compound  theory  shortest bond from adsorbate Mo to surface Mo [Å]  shortest bond from adsorbate I to surface Mo [Å]  shortest bond from adsorbate O to surface Mo [Å]  longest Mo-I bond length within the adsorbate [Å]  longest Mo-O bond length within the adsorbate [Å]  O-H bond length within the adsorbate [Å]
MoO(OH)I2/Mo(110) adsorption system  rev-vdW-DF2  2.37  2.82  2.06  3.21  2.33  0.98